Simulation summary

Mg/Nb co-doped rocksalt GaN with 33.3% Mg and 16.7% Nb on the cation sites, σ = 0, single SQS configuration, Ga24Mg16Nb8N48 / DFT (r2SCAN) (remark: not checked against measurements) / cell length a 4.312 Å